Simulation summary

When KTlPo (F-43m) is calculated with DFT (PBE), the mean atomic volume is 47.0 Å3/atom.
We ran r2SCAN+rVV10 on KZrTe2 (R3m) and found that its ρ is 5.20 g/cm³ and its cohesive energy (E_coh) is 4.15 eV atom⁻¹.